First-principles data

LDA run on Hf3ZrTi2N6 (P-6m2) finished: N(E) within ~0.4 eV of E_F = 0.292 states/eV per atom
TPSS run on BaP3 (C2/m), (100) plane strained biaxially by +3% finished: calculated minimum direct energy gap = 0.841 eV
LDA run on Ga2BP3 (I-4m2), at the lattice parameters of Al2BP3 finished: calculated minimum direct energy gap = 0.670 eV
PBEsol run on Zn4SnSiO8 (I-4) finished: formation energy per atom = -1.7 eV atom⁻¹
HISS+SOC run on Mg2LaZn2 (I4/mmm) finished: lowest Γ-point phonon frequency excluding acoustic modes (imaginary reported as negative) = 94.34 cm^-1
MGGAC run on RbBaSb (P4/nmm) finished: electron effective mass = 1.01 m_0
PET-OMAD-S (machine-learned potential) run on HfZrB2 (Amm2) finished: cell volume per atom = 13 Å³/atom
PET-OMat-S (machine-learned potential) run on Ta2NbC2 (C2/c) finished: isotropic shear modulus μ (Hill approximation) = 125.7 GPa, aggregate Young's modulus Y (VRH) = 319.2 GPa, Poisson's ratio from the Hill-averaged bulk and shear moduli = 0.269, v_L (polycrystal) = 5.749 km/s, transverse sound velocity v_t of the polycrystalline aggregate = 3.231 km/s, Debye temperature from elastic constants = 452.9 K
LAK run on ZnCd2Te3 (Cmc21) (remark: doubtful: it includes the strain energy of another functional's geometry) finished: mixing enthalpy with respect to P63mc ZnTe and P63mc CdTe = 3.588 meV per atom
HSE06 run on Hg3Cd2Se5 (R3m), on the lattice of Hg3Zn2Se5 finished: calculated minimum direct energy gap = 0.458 eV
r²SCAN run on LiZn2GaAl (F222) (remark: doubtful: the k-mesh, or the interpolation on it, may be too coarse) finished: a-axis lattice constant = 5.414 Å, unit-cell parameter b = 5.376 Å
PBEsol run on TaPd (P4/nmm) finished: lowest Γ-point phonon frequency excluding acoustic modes (imaginary reported as negative) = 133.5 cm^-1
r²SCAN run on SnC3Si6 (Cm) finished: N(E) within ~0.4 eV of E_F = 0.083 states/eV per atom, maximum zone-centre vibrational frequency of the computational cell = 830.7 cm^-1
PBEsol run on KGeF3 (P21/m) finished: mean high-frequency relative permittivity = 2.503, polarization-averaged long-wavelength refractive index = 1.582
PBEsol run on AgAlSe2 (P42/m) (remark: doubtful) finished: Tr(κ_L)/3 at 300 K = 1.275 W m⁻¹ K⁻¹, κ_lat ⊥ c at 300 K = 0.584 W m⁻¹ K⁻¹, lattice thermal conductivity parallel to c (300 K) = 2.657 W m⁻¹ K⁻¹, lattice thermal conductivity (κ_xx + κ_yy + κ_zz)/3 at 300 K with one isotope per element = 1.287 W m⁻¹ K⁻¹
PBEsol run on Fe5S4 (I4/m) finished: elastic stiffness c13 = 106.7 GPa, elastic stiffness c33 = 281.5 GPa, elastic stiffness c44 = 88.35 GPa, maximum local spin moment = 0.944 Bohr magnetons, Poisson's ratio from the Hill-averaged bulk and shear moduli = 0.294, v_L (polycrystal) = 6.375 km/s